First-principles data

| Compound | System | Functional | Remark | Change in adsorption energy relative to the clean surface (positive = weaker binding) [eV] |
|---|---|---|---|---|
| Ru(tmm)(CO)3 adsorbed on Ru(0001) precovered with 3.1 tmm per nm² | 1.59 nm² cell, tmm: trimethylenemethane | RPBE//rev-vdW-DF2 | the same calculation in rev-vdW-DF2 missed its lab check on clean surfaces; an adsorbed state may be short-lived; it binds differently on the clean surface | 1.44 |